| formula | space group | case | method | remark | result |
|---|---|---|---|---|---|
| LiMg₃Cu₄Sb₄ | P-43m, cubic | Hᵢ | r²SCAN | - | binding energy of one added H atom -0.91 eV; volume that one added H atom takes up 6.4 Å³; change of the cell's net moment with one H atom added 0.00 μB |
| Cd2GeSiP4 | I-4 | interstitial H | r²SCAN | - | binding energy of one added H atom -1.60 eV; volume that one added H atom takes up 7.0 Å³; change of the cell's net moment with one H atom added 1 μB |
| TiRhAs | Pnma | interstitial H | r²SCAN | in a cell of 24 atoms | binding energy of one added H atom -0.64 eV; volume that one added H atom takes up 2.4 Å³ |
| HfTaB₄ | P6/mmm, hexagonal | Hᵢ | r²SCAN | - | binding energy of one added H atom -2.20 eV; volume that one added H atom takes up 2.7 Å³; change of the cell's net moment with one H atom added 0.00 μB |